Calculated properties

crystal & case & theory & remark & transition-state energy relative to the separated reactants [eV] \\
\hline
clean copper (110) surface & reaction Ru(tmm)(CO)3 → Ru(CO)3* + tmm* (Ru(tmm)(CO)3 = tricarbonyl(trimethylenemethane)ruthenium), slab cell with a surface area of 1.08 nm² & RPBE//r2SCAN+rVV10 & r2SCAN+rVV10 missed its lab check on barriers; a higher saddle may lie on the way; crowded by its periodic images & 0.23 \\